BaCdPt (Cmcm) by PBEsol => volume 27 Å³/atom